amorphous InGaZnO4 of low density (5.53 g/cm³), mean spectrum of 8 random O atoms, defect-free, quenched sample 4, 1 eV broadening, energy scale calibrated to ZnO's measured peak by r2SCAN with half a core hole (remark: not checked against measurements; a learned potential made the glass) => peak cross-section of the O K-edge absorption (1st of 2 peaks) 0.86 Mb, peak cross-section of the O K-edge absorption (2nd of 2 peaks) 0.97 Mb